Calculated properties

1. gaseous Zr(NCO)(NMe2)3, name: tris(dimethylamido)(isocyanato)zirconium: ωB97X-D3(BJ) length of the shortest bond between central Zr and ligand N 2.020 Å, longest centre–ligand distance r_max(Zr–N) 2.112 Å, minimum bond angle θ(N–Zr–N) 109 deg, maximum N-Zr-N angle 110 deg